DFT results

formula, system, functional, remark, result
bare Co(0001), "reaction MoCl5 → MoCl5* (between the inhibitors) at a full inhibitor layer of butanal (bound by butanal → C4H7O* + ½ H2; 6.1 per nm²), less one molecule per cell,, 1.47 nm² cell, gas at 10 Pa", transition-state theory on rev-vdW-DF2//r2SCAN+rVV10, "not checked against measurements; from a constrained structure, not a true saddle; the inhibitors move aside, over an unknown barrier; the reference layer relaxed to a lower form; the top may be a constrained point on the way into the layer; with estimated vibrations", log10 of the reverse rate constant in s⁻¹ (400 °C) 9.6
"amorphous HfO2 with 6.7 OH per nm², carrying the product of O-H* + RuCpEt(CO)2 → O-RuEt(CO)2* + CpH", "reaction RuEt(CO)2* + H2 → RuH(CO)2* + C2H6, 1.19 nm² cell, gas at 10 Pa", transition-state theory on optB88-vdW//r2SCAN+rVV10, not checked against measurements; one patch of a glass that a learned potential made; the precursor's own reaction is doubtful, log10 of the reverse rate constant in s⁻¹ (250 °C) 2.8; log10 of the reaction probability per collision (250 °C) -8.3
"bare cubic TaN(100), distorted", "reaction Ru(C6H6)(chd) → C12H13Ru* + H* (by C-H scission, on the surface's metal atoms; Ru(C6H6)(chd) = (benzene)(1,3-cyclohexadiene)ruthenium), 1.54 nm² cell, gas at 10 Pa", transition-state theory on r2SCAN+rVV10, this method missed its lab check on sticking probabilities; a higher saddle may lie on the way; a lower path may exist; a structure isn't fully relaxed; the ideal slab's distortion is peculiar to this cell, log10 of the reverse rate constant in s⁻¹ (250 °C) 7.0; log10 of the reaction probability per collision (250 °C) 0.0
bare Ru(0001) surface, "reaction C6H17N2Si* → CH2* + C5H15N2Si* at a full inhibitor layer of bis(dimethylamino)dimethylsilane (bound by SiMe2(NMe2)2 → SiC6H17N2* + ½ H2; 1.9 per nm²), 1.57 nm² cell", transition-state theory on r2SCAN+rVV10, this method missed its lab check on layers' densities and losses; the products may lie far above their lowest places; with estimated vibrations, log10 of the reverse rate constant in s⁻¹ (250 °C) 6.4